Relaxed structures from a DFT study of Si on Ga's site at the Sb core of the 90° Shockley partial in GaSb (F-43m)

They can include metastable forms and reference structures, such as a clean host or a free molecule. Learned potentials proposed many of the starting structures, and made any amorphous part.

The defect in the dipole's cell (Ga287Sb288Si, charge +1), relaxed in r2SCAN:
576
Lattice="21.2393 -21.3152 0.0118 23.7565 21.3152 -0.032 0 0 17.3492" pbc="T T T"
Sb 22.118 -18.211 0.01
Ga 24.588 -17.303 0.018
Sb 16.97 -14.641 0.007
Sb 24.482 -14.637 0.013
Ga 19.478 -13.757 0.005
Ga 26.955 -13.72 0.005
Sb 11.89 -11.093 0.025
Sb 26.903 -11.078 0.005
Ga 21.929 -10.186 0
Sb 29.43 -7.563 -0.007
Ga 31.923 -6.702 0.016
Ga 9.301 -6.617 0.017
Sb 31.969 -4.051 0.015
Sb 9.21 -3.953 0.018
Sb 24.614 -3.989 -0.001
Ga 4.147 -3.104 0.017
Ga 19.657 -3.118 0.004
Ga 27.127 -3.092 -0.008
Sb 20.013 -0.469 0.006
Ga 1.228 0.444 0.034
Sb 22.854 3.101 -0.002
Sb 38.349 3.061 0.005
Sb 15.515 3.233 -0.002
Ga 25.379 4.01 -0.003
Ga 40.845 4.014 -0.012
Ga 17.994 4.051 0.001
Sb 33.1 6.607 0.024
Sb 18.066 6.683 0.004
Sb 25.5 6.667 -0.002
Ga 28.022 7.548 0.002
Ga 35.63 7.526 -0.005
Ga 20.55 7.561 -0.003
Sb 20.574 10.207 0.001
Sb 28.064 10.211 -0.001
Ga 15.609 11.042 0.024
Ga 23.06 11.105 -0.008
Ga 30.581 11.099 0.013
Sb 23.023 13.761 -0.01
Sb 30.555 13.768 -0.005
Ga 18.055 14.57 -0.015
Ga 25.515 14.654 -0.012
Sb 25.409 17.311 -0.02
Ga 20.403 18.178 -0.017
Sb 3.77 -0.448 0.099
Ga 8.597 0.429 0.077
Ga 33.076 3.913 0.07
Sb 15.584 13.679 0.067
Ga 34.469 -3.263 0.189
Ga 14.946 0.675 0.341
Sb 34.987 -0.683 0.696
Ga 12.657 0.661 1.337
Sb 37.625 -0.655 1.92
Sb 13.225 -3.855 2.002
Sb 11.877 3.153 2.021
Sb 30.629 -11.101 2.142
Ga 13.169 -6.542 2.093
Ga 15.852 -3.041 2.14
Sb 31.106 -0.495 2.122
Ga 26.282 0.46 2.093
Ga 42.512 0.466 2.139
Ga 7.032 4.05 2.12
Ga 14.286 4.145 2.132
Ga 9.421 7.587 2.095
Sb 21.653 17.285 2.15
Ga 24.121 18.189 2.147
Sb 18.386 -18.196 2.177
Ga 20.877 -17.31 2.181
Sb 20.747 -14.654 2.167
Sb 28.193 -14.626 2.15
Ga 15.66 -13.794 2.178
Ga 23.233 -13.775 2.194
Sb 15.666 -11.105 2.18
Sb 23.188 -11.089 2.193
Ga 33.13 -10.288 2.158
Ga 10.625 -10.158 2.194
Ga 18.188 -10.188 2.159
Ga 25.705 -10.185 2.191
Sb 33.117 -7.663 2.164
Sb 10.633 -7.461 2.18
Sb 18.199 -7.524 2.184
Sb 25.725 -7.542 2.159
Ga 20.726 -6.673 2.156
Ga 28.225 -6.666 2.161
Sb 5.455 -3.968 2.195
Sb 20.871 -4.008 2.194
Sb 28.307 -4.013 2.161
Ga 38.007 -3.271 2.168
Ga 30.803 -3.153 2.187
Ga 23.395 -3.095 2.166
Ga 7.961 -3.02 2.231
Sb 16.411 -0.429 2.244
Sb 23.73 -0.446 2.152
Ga 18.903 0.443 2.203
Ga 5.083 0.453 2.249
Sb 4.595 3.098 2.167
Sb 19.148 3.098 2.172
Sb 26.637 3.106 2.153
Ga 36.938 3.861 2.168
Ga 21.644 3.999 2.169
Ga 29.208 3.969 2.16
Sb 29.297 6.643 2.162
Sb 36.888 6.572 2.157
Sb 21.763 6.654 2.167
Sb 14.351 6.755 2.167
Ga 31.842 7.507 2.206
Ga 16.847 7.557 2.174
Ga 24.26 7.561 2.166
Sb 16.854 10.189 2.188
Sb 24.304 10.219 2.165
Sb 31.871 10.202 2.179
Ga 19.33 11.084 2.17
Ga 26.809 11.115 2.165
Sb 19.291 13.73 2.169
Sb 26.787 13.777 2.16
Ga 21.764 14.632 2.16
Ga 29.294 14.682 2.167
Sb 23.773 20.849 2.158
Ga 35.592 -6.817 2.276
Sb 34.291 3.012 2.292
Sb 35.563 -4.186 2.377
Sb 7.674 -0.357 2.414
Ga 33.553 0.445 2.612
Sb 12.667 -0.378 3.869
Ga 12.075 -2.971 4.226
Sb 41.228 -0.467 4.245
Ga 29.872 0.446 4.242
Ga 38.657 0.455 4.201
Ga 10.673 4.104 4.22
Sb 10.657 6.733 4.249
Sb 22.127 -18.21 4.35
Sb 24.492 -14.668 4.343
Sb 16.98 -14.636 4.343
Ga 19.507 -13.782 4.343
Ga 26.97 -13.776 4.336
Sb 19.479 -11.092 4.342
Sb 26.922 -11.129 4.334
Ga 14.395 -10.151 4.329
Si 21.958 -10.215 4.34
Ga 29.403 -10.25 4.318
Sb 21.986 -7.586 4.34
Sb 29.387 -7.619 4.329
Sb 14.405 -7.46 4.302
Ga 31.889 -6.848 4.333
Ga 24.517 -6.673 4.335
Sb 31.885 -4.232 4.33
Sb 24.601 -4.012 4.331
Ga 19.616 -3.086 4.348
Ga 27.114 -3.115 4.327
Sb 27.382 -0.458 4.303
Ga 1.248 0.45 4.328
Sb 15.434 3.099 4.276
Sb 22.869 3.103 4.333
Sb 38.326 3.103 4.32
Sb 8.206 3.226 4.323
Ga 17.921 3.98 4.334
Ga 25.395 4.006 4.324
Ga 40.852 4.011 4.307
Sb 18.035 6.634 4.341
Sb 25.516 6.67 4.327
Ga 20.523 7.529 4.333
Ga 35.63 7.51 4.336
Ga 13.13 7.598 4.335
Ga 28.039 7.562 4.326
Sb 13.118 10.22 4.34
Sb 20.56 10.18 4.333
Sb 28.089 10.235 4.327
Ga 23.045 11.089 4.334
Ga 30.612 11.146 4.337
Sb 23.011 13.745 4.33
Sb 30.62 13.834 4.328
Ga 18.056 14.593 4.347
Ga 25.501 14.639 4.326
Sb 25.386 17.295 4.318
Ga 20.411 18.195 4.314
Ga 24.605 -17.321 4.351
Sb 11.886 -11.104 4.354
Ga 16.945 -6.597 4.353
Ga 9.385 -6.495 4.358
Sb 39.219 -4.075 4.362
Sb 17.042 -3.929 4.362
Sb 9.411 -3.786 4.359
Ga 4.114 -3.119 4.351
Sb 3.757 -0.46 4.351
Sb 19.991 -0.442 4.423
Ga 15.151 0.429 4.391
Ga 22.54 0.453 4.359
Sb 30.435 3.063 4.357
Sb 33.094 6.595 4.406
Ga 15.621 11.028 4.366
Sb 15.605 13.655 4.407
Ga 34.295 -3.288 4.542
Ga 33.058 3.899 4.467
Ga 8.789 0.658 4.689
Sb 33.804 -0.694 5.067
Ga 11.07 0.65 5.692
Sb 31.154 -0.668 6.262
Sb 37.667 -0.503 6.432
Ga 42.492 0.45 6.419
Sb 11.818 3.139 6.37
Ga 9.433 7.571 6.438
Sb 18.358 -18.208 6.515
Ga 20.857 -17.325 6.518
Sb 20.734 -14.664 6.527
Sb 28.192 -14.617 6.522
Ga 23.224 -13.787 6.493
Ga 15.707 -13.742 6.513
Sb 15.689 -11.071 6.484
Sb 23.178 -11.099 6.489
Sb 30.633 -11.107 6.487
Ga 33.12 -10.253 6.521
Ga 10.625 -10.164 6.522
Ga 18.208 -10.178 6.529
Ga 25.694 -10.201 6.48
Sb 25.707 -7.56 6.515
Sb 33.112 -7.627 6.53
Sb 10.632 -7.469 6.523
Sb 18.217 -7.524 6.505
Ga 20.74 -6.672 6.529
Ga 28.205 -6.704 6.501
Ga 13.164 -6.547 6.494
Sb 28.257 -4.063 6.505
Sb 5.428 -4.004 6.51
Sb 20.885 -4.012 6.49
Sb 13.213 -3.858 6.481
Ga 30.748 -3.269 6.479
Ga 37.965 -3.17 6.509
Ga 23.409 -3.101 6.504
Ga 7.921 -3.049 6.507
Sb 23.755 -0.454 6.514
Ga 26.263 0.478 6.493
Sb 4.596 3.112 6.511
Sb 19.124 3.087 6.506
Sb 26.618 3.121 6.503
Ga 14.303 4.002 6.461
Ga 21.635 3.985 6.498
Ga 29.169 4.007 6.496
Ga 37.044 3.991 6.527
Ga 7.043 4.063 6.52
Sb 21.756 6.645 6.501
Sb 14.329 6.651 6.483
Sb 29.282 6.67 6.505
Sb 36.954 6.66 6.501
Ga 16.816 7.52 6.51
Ga 24.259 7.545 6.497
Ga 31.819 7.547 6.541
Sb 16.842 10.162 6.533
Sb 24.301 10.204 6.499
Sb 31.862 10.227 6.515
Ga 19.325 11.054 6.503
Ga 26.806 11.095 6.497
Sb 19.299 13.7 6.5
Sb 26.775 13.756 6.492
Ga 21.763 14.638 6.496
Ga 29.279 14.653 6.491
Sb 21.656 17.297 6.488
Ga 24.128 18.201 6.488
Sb 23.8 20.865 6.464
Ga 35.6 -6.805 6.58
Sb 35.57 -4.174 6.649
Ga 15.805 -3.001 6.556
Sb 7.334 -0.434 6.613
Ga 4.854 0.448 6.558
Ga 18.674 0.448 6.582
Sb 34.524 3.064 6.635
Sb 16.07 -0.344 6.739
Ga 35.241 0.491 6.946
Sb 11.069 -0.41 8.202
Ga 30.142 0.453 8.544
Ga 29.403 -10.207 8.646
Sb 14.441 -7.511 8.639
Ga 11.708 -3.001 8.552
Sb 27.555 -0.453 8.596
Sb 41.385 -0.47 8.626
Ga 38.903 0.434 8.553
Sb 30.475 3.095 8.636
Ga 10.686 4.085 8.557
Sb 10.647 6.712 8.608
Ga 13.132 7.553 8.648
Sb 22.118 -18.21 8.69
Ga 24.589 -17.303 8.679
Sb 16.97 -14.641 8.687
Sb 24.482 -14.637 8.676
Ga 19.477 -13.757 8.696
Ga 26.955 -13.72 8.672
Sb 11.89 -11.093 8.691
Sb 19.437 -11.093 8.696
Sb 26.903 -11.078 8.667
Ga 14.415 -10.188 8.665
Ga 21.928 -10.185 8.686
Sb 29.43 -7.563 8.671
Sb 21.989 -7.535 8.694
Ga 31.923 -6.702 8.691
Ga 9.301 -6.617 8.692
Ga 16.974 -6.637 8.684
Ga 24.498 -6.645 8.685
Sb 31.968 -4.052 8.69
Sb 39.208 -4.104 8.654
Sb 9.21 -3.954 8.694
Sb 17.102 -3.98 8.668
Sb 24.614 -3.988 8.679
Ga 4.147 -3.104 8.693
Ga 19.657 -3.118 8.671
Ga 27.127 -3.092 8.67
Sb 20.013 -0.469 8.671
Ga 1.228 0.444 8.71
Ga 22.524 0.454 8.657
Sb 8.267 3.107 8.659
Sb 22.855 3.101 8.67
Sb 38.349 3.061 8.681
Sb 15.515 3.233 8.673
Ga 33.076 3.913 8.743
Ga 25.379 4.01 8.67
Ga 40.845 4.013 8.667
Ga 17.994 4.051 8.675
Sb 33.1 6.607 8.697
Sb 18.066 6.683 8.68
Sb 25.5 6.667 8.672
Ga 28.022 7.548 8.676
Ga 35.63 7.527 8.669
Ga 20.55 7.561 8.672
Sb 13.123 10.179 8.658
Sb 20.574 10.207 8.677
Sb 28.064 10.211 8.673
Ga 15.609 11.042 8.7
Ga 23.06 11.105 8.667
Ga 30.581 11.099 8.687
Sb 15.584 13.679 8.742
Sb 23.023 13.761 8.665
Sb 30.555 13.768 8.67
Ga 18.055 14.57 8.66
Ga 25.515 14.654 8.663
Sb 25.409 17.312 8.656
Ga 20.403 18.178 8.658
Sb 3.769 -0.448 8.774
Ga 8.597 0.429 8.753
Ga 34.469 -3.263 8.863
Ga 14.946 0.675 9.016
Sb 34.987 -0.683 9.369
Ga 12.657 0.662 10.014
Sb 37.624 -0.659 10.592
Sb 13.226 -3.856 10.677
Sb 11.875 3.153 10.698
Sb 28.185 -14.621 10.826
Ga 23.239 -13.755 10.848
Sb 15.649 -11.106 10.847
Sb 23.201 -11.099 10.836
Sb 30.616 -11.099 10.814
Ga 33.119 -10.289 10.831
Ga 25.688 -10.197 10.846
Sb 33.114 -7.663 10.839
Sb 25.72 -7.548 10.847
Ga 28.214 -6.668 10.837
Ga 13.17 -6.544 10.77
Sb 28.307 -4.014 10.838
Ga 38.005 -3.274 10.842
Ga 23.393 -3.088 10.845
Ga 15.854 -3.041 10.817
Sb 31.106 -0.496 10.796
Sb 23.73 -0.441 10.825
Ga 26.282 0.464 10.768
Ga 42.511 0.467 10.815
Sb 4.589 3.109 10.84
Sb 19.149 3.095 10.844
Sb 26.638 3.109 10.826
Ga 36.933 3.859 10.842
Ga 21.644 3.998 10.843
Ga 29.209 3.97 10.834
Ga 7.027 4.055 10.794
Ga 14.286 4.145 10.807
Sb 29.298 6.644 10.836
Sb 36.883 6.569 10.831
Sb 21.763 6.653 10.841
Sb 14.35 6.754 10.844
Ga 9.414 7.59 10.768
Ga 16.846 7.555 10.85
Ga 24.261 7.56 10.841
Sb 24.305 10.219 10.84
Ga 19.329 11.083 10.846
Ga 26.81 11.115 10.84
Sb 19.29 13.729 10.844
Sb 26.788 13.778 10.835
Ga 21.764 14.632 10.835
Ga 29.295 14.684 10.842
Sb 21.652 17.285 10.825
Ga 24.12 18.191 10.822
Sb 23.772 20.85 10.834
Sb 18.385 -18.196 10.854
Ga 20.874 -17.299 10.858
Sb 20.75 -14.645 10.855
Ga 15.654 -13.795 10.857
Ga 10.627 -10.159 10.866
Ga 18.167 -10.201 10.865
Sb 10.634 -7.462 10.855
Sb 18.208 -7.531 10.864
Ga 20.733 -6.65 10.863
Sb 5.455 -3.967 10.871
Sb 20.866 -3.991 10.859
Ga 30.802 -3.153 10.862
Ga 7.961 -3.018 10.906
Sb 16.412 -0.429 10.917
Ga 18.906 0.439 10.873
Ga 5.08 0.461 10.923
Ga 31.842 7.507 10.879
Sb 16.852 10.188 10.864
Sb 31.873 10.202 10.851
Ga 35.589 -6.818 10.951
Sb 34.288 3.011 10.966
Sb 35.562 -4.187 11.051
Sb 7.671 -0.354 11.089
Ga 33.553 0.444 11.287
Sb 12.668 -0.378 12.545
Ga 12.077 -2.972 12.9
Sb 41.226 -0.468 12.919
Ga 38.652 0.448 12.876
Ga 29.875 0.45 12.916
Ga 10.669 4.108 12.895
Sb 10.65 6.736 12.923
Sb 22.126 -18.205 13.024
Ga 24.599 -17.303 13.025
Sb 16.967 -14.655 13.017
Sb 24.478 -14.652 13.017
Ga 19.476 -13.764 13.018
Ga 26.956 -13.766 13.01
Sb 11.882 -11.105 13.029
Sb 19.445 -11.102 13.016
Sb 26.902 -11.121 13.009
Ga 29.385 -10.251 12.993
Ga 14.39 -10.154 13.004
Ga 21.949 -10.21 13.014
Sb 21.992 -7.554 13.014
Sb 29.383 -7.619 13.003
Sb 14.407 -7.461 12.977
Ga 31.884 -6.849 13.007
Ga 16.95 -6.601 13.028
Ga 24.493 -6.649 13.01
Ga 9.387 -6.495 13.032
Sb 31.884 -4.232 13.005
Sb 39.217 -4.076 13.036
Sb 24.613 -3.996 13.006
Sb 17.044 -3.931 13.037
Sb 9.412 -3.785 13.034
Ga 4.114 -3.114 13.026
Ga 19.618 -3.081 13.023
Ga 27.117 -3.102 13.002
Sb 3.756 -0.453 13.027
Sb 27.386 -0.45 12.977
Ga 1.246 0.456 13.002
Ga 22.541 0.456 13.034
Sb 15.435 3.098 12.951
Sb 22.87 3.105 13.008
Sb 30.436 3.066 13.032
Sb 38.317 3.093 12.995
Sb 8.201 3.23 12.998
Ga 17.923 3.976 13.009
Ga 25.396 4.008 12.998
Ga 40.839 4 12.982
Sb 18.036 6.63 13.015
Sb 25.517 6.671 13.002
Ga 20.524 7.527 13.008
Ga 35.628 7.509 13.01
Ga 13.124 7.598 13.009
Ga 28.04 7.563 13.001
Sb 13.109 10.22 13.015
Sb 20.56 10.18 13.008
Sb 28.092 10.236 13.002
Ga 15.614 11.027 13.041
Ga 23.046 11.089 13.008
Ga 30.615 11.146 13.012
Sb 23.012 13.746 13.004
Sb 30.621 13.835 13.003
Ga 18.054 14.591 13.022
Ga 25.501 14.64 13.001
Sb 25.386 17.296 12.993
Ga 20.41 18.195 12.989
Sb 19.992 -0.439 13.097
Ga 15.152 0.429 13.066
Ga 33.057 3.899 13.141
Sb 33.092 6.595 13.081
Sb 15.603 13.654 13.082
Ga 34.294 -3.29 13.217
Ga 8.786 0.663 13.363
Sb 33.804 -0.696 13.742
Ga 11.069 0.652 14.365
Sb 31.154 -0.668 14.936
Sb 11.816 3.141 15.042
Sb 37.666 -0.507 15.108
Ga 42.491 0.451 15.094
Ga 14.302 4.002 15.135
Ga 9.425 7.574 15.114
Sb 23.799 20.866 15.137
Sb 18.357 -18.209 15.187
Ga 20.854 -17.314 15.19
Sb 20.737 -14.656 15.188
Sb 28.184 -14.611 15.195
Ga 23.23 -13.768 15.188
Ga 15.701 -13.743 15.183
Sb 15.672 -11.072 15.167
Sb 23.19 -11.111 15.194
Sb 30.62 -11.104 15.163
Ga 33.11 -10.253 15.197
Ga 10.628 -10.164 15.2
Ga 18.188 -10.19 15.173
Ga 25.678 -10.214 15.175
Sb 25.701 -7.567 15.176
Sb 33.109 -7.627 15.204
Sb 10.633 -7.469 15.198
Sb 18.227 -7.531 15.175
Ga 28.195 -6.706 15.174
Ga 20.747 -6.649 15.171
Ga 13.165 -6.548 15.166
Sb 28.257 -4.064 15.177
Sb 5.428 -4.002 15.183
Sb 20.88 -3.996 15.174
Sb 13.215 -3.858 15.156
Ga 30.747 -3.269 15.154
Ga 37.964 -3.172 15.184
Ga 23.407 -3.095 15.174
Ga 7.921 -3.046 15.181
Ga 15.807 -3.001 15.228
Sb 23.755 -0.449 15.19
Ga 4.852 0.457 15.234
Ga 26.263 0.481 15.168
Sb 4.59 3.123 15.188
Sb 19.126 3.085 15.183
Sb 26.619 3.123 15.178
Ga 21.636 3.984 15.173
Ga 29.17 4.008 15.171
Ga 37.04 3.989 15.201
Ga 7.039 4.068 15.196
Sb 21.757 6.645 15.176
Sb 14.328 6.651 15.156
Sb 29.282 6.671 15.18
Sb 36.95 6.657 15.177
Ga 16.816 7.519 15.183
Ga 24.26 7.545 15.171
Ga 31.82 7.547 15.217
Sb 16.841 10.161 15.205
Sb 24.302 10.204 15.173
Sb 31.864 10.228 15.191
Ga 19.324 11.053 15.176
Ga 26.807 11.095 15.171
Sb 19.299 13.699 15.174
Sb 26.776 13.757 15.167
Ga 21.762 14.638 15.17
Ga 29.28 14.654 15.165
Sb 21.656 17.297 15.162
Ga 24.127 18.203 15.161
Ga 35.597 -6.806 15.255
Sb 35.568 -4.175 15.323
Sb 7.332 -0.43 15.286
Ga 18.676 0.444 15.26
Sb 34.521 3.062 15.311
Sb 16.072 -0.345 15.414
Ga 35.24 0.49 15.621
Sb 11.069 -0.409 16.874
Ga 11.707 -3.001 17.225
Ga 38.903 0.434 17.227
Ga 30.142 0.453 17.218
Ga 10.685 4.086 17.231
Sb 19.438 -11.093 17.347
Ga 14.415 -10.188 17.345
Ga 29.403 -10.207 17.335
Sb 14.441 -7.512 17.314
Sb 21.99 -7.535 17.344
Ga 16.974 -6.637 17.34
Ga 24.499 -6.645 17.343
Sb 39.208 -4.104 17.329
Sb 17.103 -3.98 17.344
Sb 27.555 -0.453 17.27
Sb 41.385 -0.471 17.3
Ga 22.524 0.455 17.334
Sb 8.267 3.107 17.331
Sb 30.475 3.095 17.311
Sb 10.647 6.712 17.279
Ga 13.132 7.553 17.321
Sb 13.124 10.18 17.33
